Calculated properties

formula, case, theory, remark, result
α-cristobalite SiO2(101) with 4.9 single Si-OH groups per nm², "etch step (*O)3Si(OH) + COF2(g) → (*O)3SiF + COF(OH)(g) (COF2 replacing OH), periodic surface cell, 1.63 nm² in area", r²SCAN+rVV10, this method missed its lab check on barriers, activation barrier (from the adsorbed state) 1.14 eV; transition-state energy (relative to the separated reactants) 0.68 eV; reverse barrier (from the adsorbed products) 2.16 eV
bare (0001) face of cobalt, "reaction MoCp2H2 → C10H11Mo* + H* (by C-H scission; MoCp2H2 = bis(cyclopentadienyl)dihydridomolybdenum), 0.84 nm² of surface per supercell", rev-vdW-DF2//r²SCAN+rVV10, r2SCAN+rVV10 missed its lab check on barriers; a higher saddle may lie on the way; crowded by its periodic images; the adsorbed molecule has a nearly broken bond, activation barrier (from the adsorbed state) 0.43 eV